Calculated properties

| Crystal | Symmetry | Method | Average DOS within approximately ±0.4 eV of the Fermi level [states/eV per atom] | Spin polarization near EF [%] | Largest on-site spin moment [Bohr magnetons] |
|---|---|---|---|---|---|
| Hf3VS8 | P2/m | PBE+D3(BJ) | 0.291 | 76.40 | 1.054 |